Computed values

Task: estimate the SCAN+rVV10 result for Pt6ScZn (space group P4/mmm).
Answer: density of states within about 0.2 eV of the Fermi level 0.569 states/eV per atom